Relaxed structures from a DFT study of C on Sb's site at the Ga core of the 90° Shockley partial in GaSb (F-43m)

They can include metastable forms and reference structures, such as a clean host or a free molecule. Learned potentials proposed many of the starting structures, and made any amorphous part.

The defect in the dipole's cell (CGa288Sb287, charge -1), relaxed in r2SCAN:
576
Lattice="21.2393 -21.3152 0.0118 23.7565 21.3152 -0.032 0 0 17.3492" pbc="T T T"
Sb 22.131 -18.21 0.014
Ga 24.609 -17.315 0.01
Sb 24.501 -14.656 0.003
Sb 16.978 -14.632 0.012
Ga 19.492 -13.749 0.013
Sb 11.883 -11.088 0.025
Sb 19.45 -11.086 0.011
Ga 21.961 -10.207 0.005
Sb 29.432 -7.572 -0.005
Sb 21.989 -7.547 0.009
Ga 24.498 -6.657 0.002
Ga 31.922 -6.705 0.014
Ga 9.32 -6.582 0.022
Ga 16.989 -6.64 0.004
Sb 31.968 -4.053 0.015
Sb 17.106 -3.982 -0.001
Sb 24.612 -3.996 0.003
Sb 9.237 -3.911 0.017
Ga 4.153 -3.101 0.02
Ga 19.656 -3.108 0.003
Ga 27.124 -3.103 -0.006
Sb 20.002 -0.461 0.004
Ga 1.251 0.446 0.032
Sb 22.825 3.102 -0.009
Sb 38.354 3.067 0.006
Ga 25.354 4.008 -0.006
Ga 40.854 4.022 -0.01
Sb 33.094 6.609 0.023
Sb 18.026 6.657 -0.011
Sb 25.488 6.667 -0.005
Ga 20.512 7.544 -0.013
Ga 35.627 7.53 -0.004
Ga 28.012 7.553 0.001
Sb 20.556 10.194 -0.004
Sb 28.062 10.219 -0.002
Ga 15.598 11.028 0.014
Ga 23.043 11.098 -0.012
Ga 30.582 11.115 0.013
Sb 23.018 13.757 -0.012
Sb 30.569 13.788 -0.002
Ga 18.051 14.566 -0.019
Ga 25.511 14.655 -0.012
Sb 25.412 17.313 -0.018
Ga 20.404 18.181 -0.017
Sb 3.799 -0.445 0.091
Ga 8.62 0.44 0.078
Ga 33.068 3.914 0.069
Sb 15.582 13.668 0.061
Ga 34.468 -3.262 0.187
Ga 14.921 0.668 0.371
Sb 34.988 -0.682 0.695
Ga 12.647 0.661 1.408
Sb 11.845 3.177 1.842
Sb 37.628 -0.656 1.92
Sb 13.223 -3.823 1.995
Ga 9.462 7.501 2.023
Sb 28.211 -14.637 2.129
Sb 30.648 -11.165 2.11
Ga 33.129 -10.306 2.144
Ga 13.174 -6.517 2.095
Ga 15.856 -3.039 2.147
Sb 31.102 -0.497 2.122
Ga 26.272 0.455 2.094
Ga 42.523 0.473 2.139
Sb 4.67 3.103 2.134
Sb 19.058 3.103 2.125
Sb 26.618 3.105 2.15
Ga 7.132 4.043 2.052
Ga 21.572 3.993 2.144
Ga 14.261 4.117 2.081
Sb 14.334 6.735 2.134
Sb 21.656 17.287 2.15
Ga 24.125 18.194 2.149
Sb 18.396 -18.189 2.18
Ga 20.89 -17.295 2.182
Sb 20.762 -14.642 2.176
Ga 15.661 -13.787 2.183
Ga 23.258 -13.759 2.168
Sb 15.653 -11.098 2.176
Sb 23.208 -11.103 2.17
Ga 18.181 -10.205 2.183
Ga 25.699 -10.206 2.168
Ga 10.622 -10.148 2.196
Sb 33.116 -7.676 2.158
Sb 25.72 -7.554 2.17
Sb 18.215 -7.532 2.191
Sb 10.639 -7.449 2.185
Ga 20.745 -6.658 2.18
Ga 28.216 -6.681 2.161
Sb 5.466 -3.962 2.196
Sb 20.867 -3.995 2.187
Sb 28.306 -4.022 2.164
Ga 38.006 -3.273 2.166
Ga 30.799 -3.157 2.187
Ga 23.393 -3.094 2.169
Ga 7.976 -3.008 2.233
Sb 23.721 -0.443 2.152
Ga 18.893 0.447 2.204
Ga 5.109 0.454 2.248
Ga 36.937 3.865 2.169
Ga 29.191 3.969 2.159
Sb 21.737 6.649 2.156
Sb 29.287 6.645 2.161
Sb 36.885 6.575 2.159
Ga 16.822 7.544 2.161
Ga 31.834 7.512 2.205
Ga 24.238 7.556 2.16
Sb 16.846 10.179 2.179
Sb 24.294 10.217 2.161
Sb 31.867 10.209 2.179
Ga 19.319 11.078 2.165
Ga 26.8 11.117 2.163
Sb 19.288 13.727 2.166
Sb 26.788 13.78 2.16
Ga 21.761 14.632 2.159
Ga 29.298 14.689 2.169
Sb 23.787 20.854 2.157
Ga 35.589 -6.826 2.27
Sb 16.41 -0.43 2.256
Sb 34.285 3.013 2.292
Sb 35.563 -4.192 2.373
Sb 7.7 -0.349 2.422
Ga 33.549 0.445 2.61
Sb 12.665 -0.37 3.917
Ga 10.689 4.086 4.13
Ga 12.083 -2.965 4.237
Sb 41.24 -0.462 4.247
Ga 29.868 0.448 4.242
Ga 38.663 0.453 4.203
Sb 15.401 3.096 4.249
Sb 10.662 6.715 4.225
Sb 22.168 -18.201 4.336
Ga 24.657 -17.312 4.322
Sb 24.502 -14.663 4.332
Sb 16.976 -14.644 4.347
Ga 19.493 -13.762 4.344
Ga 26.983 -13.782 4.318
Sb 19.453 -11.1 4.344
Sb 26.921 -11.135 4.324
Ga 29.413 -10.296 4.291
Ga 21.965 -10.218 4.341
Ga 14.393 -10.142 4.332
Sb 29.394 -7.653 4.316
Sb 21.993 -7.558 4.342
Sb 14.408 -7.446 4.306
Ga 31.887 -6.86 4.327
Ga 24.496 -6.657 4.335
Sb 31.884 -4.24 4.327
Sb 24.61 -4.001 4.333
Ga 19.619 -3.081 4.35
Ga 27.117 -3.115 4.332
Sb 27.381 -0.457 4.305
Ga 1.265 0.458 4.326
Sb 22.82 3.107 4.315
Sb 38.326 3.099 4.322
Sb 8.222 3.218 4.302
Ga 17.886 3.974 4.322
Ga 25.355 4.004 4.313
Ga 40.854 4.009 4.312
Sb 18.017 6.63 4.33
Sb 25.497 6.669 4.323
Ga 20.504 7.525 4.327
Ga 35.626 7.518 4.338
Ga 13.133 7.58 4.31
Ga 28.023 7.562 4.324
Sb 13.12 10.206 4.328
Sb 20.553 10.179 4.328
Sb 28.081 10.236 4.326
Ga 23.037 11.09 4.331
Ga 30.605 11.15 4.338
Sb 23.011 13.748 4.328
Sb 30.621 13.838 4.332
Ga 18.054 14.593 4.344
Ga 25.502 14.644 4.326
Sb 25.393 17.3 4.319
Ga 20.414 18.2 4.314
Sb 11.88 -11.095 4.358
Ga 16.96 -6.6 4.357
Ga 9.389 -6.489 4.364
Sb 39.221 -4.073 4.36
Sb 17.046 -3.93 4.367
Sb 9.416 -3.781 4.366
Ga 4.125 -3.113 4.352
Sb 3.773 -0.454 4.351
Sb 19.98 -0.434 4.426
Ga 15.155 0.426 4.408
Ga 22.527 0.454 4.36
Sb 30.42 3.067 4.358
Sb 33.087 6.6 4.406
Ga 15.617 11.022 4.357
Sb 15.605 13.652 4.402
Ga 34.293 -3.294 4.538
Ga 33.047 3.902 4.466
Ga 8.806 0.656 4.71
Sb 33.802 -0.698 5.064
Ga 11.079 0.66 5.74
Sb 31.15 -0.672 6.26
Sb 37.668 -0.503 6.433
Ga 42.51 0.458 6.423
Sb 11.804 3.159 6.351
Ga 14.291 3.997 6.445
Ga 9.444 7.55 6.426
Sb 18.389 -18.2 6.511
Ga 20.898 -17.31 6.512
Sb 20.758 -14.653 6.514
Sb 28.199 -14.619 6.511
Ga 23.259 -13.778 6.509
Ga 15.706 -13.729 6.513
Sb 15.672 -11.054 6.502
Sb 23.205 -11.119 6.509
Sb 30.642 -11.126 6.476
Ga 33.125 -10.266 6.511
Ga 10.62 -10.155 6.528
Ga 18.2 -10.192 6.51
Ga 25.696 -10.227 6.493
Sb 25.706 -7.577 6.501
Sb 33.113 -7.637 6.525
Sb 10.633 -7.458 6.533
Sb 18.231 -7.531 6.507
Ga 20.757 -6.654 6.507
Ga 28.208 -6.741 6.495
Ga 13.17 -6.537 6.503
Sb 28.262 -4.089 6.501
Sb 5.436 -3.997 6.515
Sb 20.876 -3.996 6.505
Sb 13.215 -3.849 6.497
Ga 30.746 -3.276 6.476
Ga 37.964 -3.17 6.508
Ga 23.403 -3.098 6.503
Ga 7.932 -3.043 6.518
Sb 23.745 -0.448 6.517
Ga 26.252 0.477 6.493
Sb 4.617 3.111 6.503
Sb 19.093 3.091 6.502
Sb 26.582 3.124 6.5
Ga 21.603 3.984 6.494
Ga 29.141 4.007 6.495
Ga 37.041 3.994 6.526
Ga 7.064 4.063 6.506
Sb 14.322 6.648 6.472
Sb 21.74 6.646 6.497
Sb 29.267 6.672 6.504
Sb 36.951 6.664 6.503
Ga 16.806 7.517 6.502
Ga 24.243 7.544 6.494
Ga 31.808 7.55 6.542
Sb 16.839 10.16 6.526
Sb 24.294 10.205 6.497
Sb 31.855 10.232 6.517
Ga 19.32 11.054 6.499
Ga 26.799 11.098 6.497
Sb 19.3 13.702 6.497
Sb 26.776 13.761 6.494
Ga 21.764 14.643 6.495
Ga 29.281 14.66 6.495
Sb 21.664 17.303 6.488
Ga 24.137 18.211 6.489
Sb 23.822 20.874 6.47
Ga 35.598 -6.809 6.576
Sb 35.57 -4.177 6.646
Ga 15.81 -2.997 6.561
Sb 7.347 -0.432 6.635
Ga 4.869 0.449 6.564
Ga 18.663 0.449 6.59
Sb 34.518 3.065 6.635
Sb 16.061 -0.34 6.761
Ga 35.239 0.491 6.943
Sb 11.086 -0.377 8.252
Ga 30.132 0.45 8.542
Ga 11.72 -2.969 8.572
Sb 27.548 -0.462 8.592
Sb 41.392 -0.464 8.625
Ga 38.907 0.438 8.552
Sb 30.458 3.094 8.632
Ga 10.697 4.07 8.602
Sb 10.655 6.697 8.605
Ga 13.137 7.542 8.648
Sb 22.155 -18.205 8.693
Ga 24.641 -17.314 8.698
Sb 24.507 -14.657 8.682
Sb 16.981 -14.632 8.683
Ga 19.496 -13.75 8.684
Ga 26.973 -13.719 8.669
Sb 11.881 -11.085 8.7
Sb 19.452 -11.088 8.682
Sb 26.931 -11.08 8.669
Ga 14.402 -10.168 8.68
Ga 21.965 -10.21 8.676
Ga 29.436 -10.248 8.663
Sb 29.44 -7.594 8.672
Sb 14.437 -7.484 8.662
Sb 21.991 -7.549 8.679
Ga 24.5 -6.66 8.673
Ga 31.923 -6.71 8.686
Ga 9.305 -6.595 8.702
Ga 16.985 -6.638 8.68
Sb 31.969 -4.057 8.687
Sb 39.211 -4.102 8.653
Sb 17.1 -3.979 8.677
Sb 24.613 -3.998 8.674
Sb 9.221 -3.93 8.712
Ga 4.16 -3.092 8.7
Ga 19.651 -3.103 8.68
Ga 27.126 -3.107 8.662
Sb 20.002 -0.455 8.684
Ga 1.259 0.451 8.721
Ga 22.512 0.458 8.661
Sb 8.275 3.105 8.654
Sb 22.809 3.107 8.681
Sb 38.358 3.067 8.677
Sb 15.486 3.231 8.666
Ga 33.064 3.915 8.741
Ga 25.341 4.009 8.676
Ga 40.859 4.022 8.659
Ga 17.961 4.05 8.676
Sb 33.093 6.61 8.697
Sb 18.051 6.684 8.675
Sb 25.483 6.667 8.673
Ga 35.626 7.532 8.67
Ga 20.534 7.561 8.669
Ga 28.008 7.551 8.677
Sb 13.127 10.172 8.651
Sb 20.569 10.209 8.673
Sb 28.057 10.216 8.674
Ga 15.607 11.039 8.695
Ga 23.054 11.108 8.666
Ga 30.576 11.108 8.69
Sb 15.585 13.677 8.738
Sb 23.025 13.766 8.664
Sb 30.559 13.779 8.675
Ga 18.055 14.571 8.658
Ga 25.517 14.662 8.664
Sb 25.419 17.321 8.658
Ga 20.407 18.184 8.657
Sb 3.808 -0.435 8.799
Ga 8.601 0.425 8.789
Ga 34.469 -3.265 8.861
Ga 14.922 0.674 9.044
Sb 34.987 -0.684 9.367
Ga 12.648 0.719 10.09
Sb 37.627 -0.656 10.593
Sb 13.21 -3.783 10.728
Sb 20.763 -14.641 10.85
Sb 28.201 -14.611 10.825
Ga 23.259 -13.759 10.845
Sb 30.648 -11.153 10.834
Sb 15.654 -11.098 10.849
Sb 23.209 -11.103 10.842
Ga 33.131 -10.297 10.829
Ga 25.7 -10.208 10.843
Sb 33.116 -7.669 10.835
Sb 25.721 -7.555 10.841
Ga 28.218 -6.683 10.83
Ga 13.167 -6.488 10.795
Sb 28.307 -4.024 10.834
Ga 38.007 -3.272 10.841
Ga 23.395 -3.095 10.84
Ga 15.856 -3.033 10.826
Sb 31.103 -0.498 10.794
Sb 23.722 -0.445 10.826
Ga 26.273 0.455 10.766
Ga 42.521 0.474 10.814
Sb 26.618 3.104 10.824
Sb 11.827 3.175 10.821
Ga 36.937 3.865 10.839
Ga 29.192 3.969 10.833
Ga 7.099 4.076 10.816
Ga 14.252 4.127 10.804
Sb 29.288 6.645 10.835
Sb 36.886 6.576 10.831
Sb 21.74 6.651 10.842
Ga 9.454 7.518 10.807
Ga 16.824 7.549 10.844
Ga 24.241 7.559 10.841
Sb 24.296 10.221 10.84
Ga 19.321 11.081 10.842
Ga 26.802 11.122 10.84
Sb 19.29 13.729 10.843
Sb 26.792 13.787 10.837
Ga 21.762 14.634 10.834
Ga 29.302 14.701 10.847
Sb 21.656 17.288 10.825
Ga 24.125 18.196 10.823
Sb 23.783 20.855 10.835
Sb 18.397 -18.189 10.85
Ga 20.891 -17.294 10.853
Ga 15.662 -13.788 10.854
Ga 18.183 -10.206 10.854
Ga 10.624 -10.147 10.872
Sb 18.216 -7.534 10.862
Sb 10.638 -7.447 10.863
Ga 35.59 -6.823 10.949
Ga 20.746 -6.66 10.851
Sb 20.868 -3.996 10.857
Sb 5.475 -3.947 10.876
Ga 30.799 -3.158 10.858
Ga 7.98 -2.969 10.928
Sb 16.406 -0.428 10.931
Ga 18.889 0.449 10.885
Sb 4.656 3.108 10.863
Sb 19.066 3.106 10.879
Ga 21.579 3.995 10.858
Sb 14.335 6.744 10.852
Ga 31.835 7.513 10.88
Sb 16.848 10.184 10.86
Sb 31.867 10.21 10.855
Sb 35.564 -4.19 11.049
Ga 5.149 0.465 10.955
Sb 34.285 3.013 10.963
Sb 7.761 -0.301 11.18
Ga 33.549 0.445 11.282
Sb 12.594 -0.226 12.666
Sb 41.234 -0.462 12.92
Ga 29.87 0.448 12.915
Ga 38.659 0.454 12.876
Sb 22.14 -18.203 13.02
Ga 24.618 -17.306 13.019
Sb 24.493 -14.657 13.016
Sb 16.975 -14.646 13.017
Ga 19.491 -13.761 13.016
Ga 26.973 -13.771 13.016
Sb 11.882 -11.096 13.032
Sb 19.453 -11.1 13.017
Sb 26.914 -11.125 13.007
Ga 29.4 -10.266 12.988
Ga 21.964 -10.218 13.013
Ga 14.395 -10.145 13.006
Sb 21.994 -7.558 13.013
Sb 29.387 -7.631 12.999
Sb 14.413 -7.449 12.983
Ga 31.885 -6.853 13.004
Ga 24.497 -6.659 13.008
Ga 16.964 -6.603 13.03
Ga 9.393 -6.486 13.04
Sb 31.884 -4.234 13.002
Sb 39.221 -4.073 13.036
Sb 24.611 -4.003 13.005
Sb 17.052 -3.934 13.038
Sb 9.418 -3.78 13.047
Ga 4.12 -3.11 13.027
Ga 19.624 -3.087 13.022
Ga 27.117 -3.113 13
Ga 12.053 -2.853 12.955
Sb 3.775 -0.453 13.029
Sb 27.382 -0.456 12.976
Ga 22.529 0.449 13.035
Ga 1.263 0.459 13.004
Sb 15.287 3.094 13.006
Sb 22.839 3.102 13.006
Sb 30.425 3.066 13.03
Sb 38.323 3.099 12.993
Sb 8.287 3.302 13.035
Ga 25.37 4.003 12.995
Ga 40.85 4.008 12.981
Sb 18.002 6.622 13.015
Sb 10.698 6.662 12.976
Sb 25.502 6.668 13
Ga 20.493 7.519 13.008
Ga 35.628 7.516 13.011
Ga 13.133 7.607 13.033
Ga 28.027 7.564 13
Sb 13.121 10.225 13.011
Sb 20.545 10.173 13.006
Sb 28.084 10.238 13.002
Ga 15.617 11.026 13.04
Ga 23.031 11.086 13.008
Ga 30.608 11.153 13.013
Sb 23.008 13.744 13.004
Sb 30.624 13.842 13.007
Ga 18.054 14.593 13.021
Ga 25.499 14.643 13.002
Sb 25.39 17.299 12.994
Ga 20.413 18.2 12.989
Sb 19.982 -0.442 13.101
Ga 15.134 0.422 13.07
Ga 33.051 3.902 13.139
Ga 17.797 3.973 13.051
Sb 33.089 6.599 13.08
Sb 15.606 13.654 13.08
Ga 34.293 -3.29 13.214
Ga 10.845 4.013 13.318
Ga 8.966 0.775 13.489
Sb 33.803 -0.695 13.739
Ga 11.27 1.229 14.553
Sb 31.151 -0.669 14.935
C 11.749 3.219 14.968
Sb 37.669 -0.502 15.108
Ga 42.501 0.458 15.096
Ga 13.7 3.79 15.052
Sb 14.25 6.502 15.138
Ga 9.458 7.572 15.121
Sb 23.81 20.867 15.139
Sb 18.37 -18.201 15.187
Ga 20.873 -17.308 15.19
Sb 20.748 -14.651 15.191
Sb 28.208 -14.612 15.193
Ga 23.246 -13.771 15.187
Ga 15.707 -13.735 15.186
Sb 15.676 -11.063 15.172
Sb 23.197 -11.114 15.186
Sb 30.636 -11.108 15.158
Ga 33.119 -10.254 15.191
Ga 10.624 -10.156 15.203
Ga 18.202 -10.194 15.184
Ga 25.688 -10.222 15.174
Sb 25.702 -7.573 15.179
Sb 33.111 -7.627 15.202
Sb 10.639 -7.459 15.204
Sb 18.235 -7.533 15.181
Ga 20.76 -6.658 15.181
Ga 28.198 -6.72 15.172
Ga 13.172 -6.533 15.172
Sb 28.257 -4.074 15.177
Sb 5.434 -3.996 15.187
Sb 20.881 -4.001 15.178
Sb 13.228 -3.84 15.152
Ga 30.745 -3.272 15.152
Ga 37.965 -3.169 15.183
Ga 23.407 -3.102 15.177
Ga 7.928 -3.037 15.181
Ga 15.822 -2.997 15.23
Sb 23.748 -0.453 15.191
Ga 4.901 0.45 15.224
Ga 26.255 0.475 15.167
Sb 4.593 3.108 15.18
Sb 19.081 3.08 15.175
Sb 26.6 3.121 15.176
Ga 21.595 3.981 15.168
Ga 29.154 4.007 15.169
Ga 37.042 3.993 15.201
Ga 7.03 4.064 15.189
Sb 21.738 6.641 15.171
Sb 29.273 6.672 15.179
Sb 36.952 6.663 15.178
Ga 16.729 7.442 15.177
Ga 24.242 7.541 15.169
Ga 31.812 7.551 15.216
Sb 16.806 10.106 15.201
Sb 24.292 10.202 15.171
Sb 31.859 10.233 15.191
Ga 19.288 11.022 15.174
Ga 26.798 11.098 15.171
Sb 19.286 13.678 15.172
Sb 26.777 13.76 15.168
Ga 21.75 14.628 15.17
Ga 29.283 14.662 15.169
Sb 21.655 17.292 15.163
Ga 24.128 18.202 15.163
Ga 35.597 -6.805 15.252
Sb 35.57 -4.173 15.322
Sb 7.391 -0.422 15.274
Ga 18.653 0.438 15.26
Sb 34.519 3.065 15.31
Sb 16.055 -0.346 15.426
Ga 35.239 0.492 15.619
Ga 10.902 3.875 16.718
Sb 11.115 -0.298 16.863
Ga 11.731 -2.919 17.191
Ga 38.907 0.438 17.229
Ga 30.133 0.45 17.218
Sb 8.391 3.113 17.24
Sb 15.326 3.226 17.204
Sb 10.682 6.554 17.205
Ga 26.968 -13.721 17.338
Sb 26.927 -11.079 17.346
Ga 14.407 -10.18 17.347
Ga 29.423 -10.219 17.326
Sb 14.446 -7.501 17.319
Sb 39.209 -4.106 17.327
Sb 27.548 -0.459 17.27
Sb 41.391 -0.466 17.301
Ga 22.513 0.453 17.333
Sb 30.463 3.094 17.31
Ga 17.841 4.023 17.289
Ga 13.113 7.527 17.274
Sb 13.12 10.158 17.319
